DFT results

V2S3 (#167), under an applied pressure of 6 GPa
functional: r2SCAN
change in volume: -4.196 %

CdZn2S2Se (I-4m2), at 1 GPa
functional: r2SCAN
change in volume: -1.420 %

β-BeO, under an applied pressure of 2.5 GPa
functional: r2SCAN
change in volume: -1.174 %

Hg7Se6Te (R3m), at 2 GPa
functional: r2SCAN
change in volume: -3.697 %

Ruddlesden-Popper Ba2ZrO4, under an applied pressure of 9 GPa
functional: r2SCAN
change in volume: -6.351 %

GeSi2 (#164), under an applied pressure of 2 GPa
functional: r2SCAN
change in volume: -2.119 %

MgCdS2 (#160), under an applied pressure of 1.5 GPa
functional: r2SCAN
change in volume: -2.326 %

WPd3 (I4/mmm), at 5 GPa
functional: r2SCAN
change in volume: -1.895 %

Mg2SSe (R-3m), at 2.5 GPa
functional: r2SCAN
change in volume: -3.134 %

HgP2 (#194), under an applied pressure of 8 GPa
functional: rVV10
change in volume: -17.92 %

ScGaAlN3 (I4mm), at 2.5 GPa
functional: r2SCAN
change in volume: -1.066 %

MgCd2S2Te (P3m1), at 6 GPa
functional: HSE06
change in volume: -9.391 %

ZnSiN2 (#160), under an applied pressure of 15 GPa
functional: r2SCAN+D3(BJ)
change in volume: -6.361 %

Nd2AuZnSi2 (#187), under an applied pressure of 2 GPa
functional: PBEsol
change in volume: -2.622 %

Cu3O (#162), under an applied pressure of 3 GPa
functional: r2SCAN
change in volume: -1.771 %

Ge4AsP3 (I4mm), at 3 GPa
functional: r2SCAN
change in volume: -3.365 %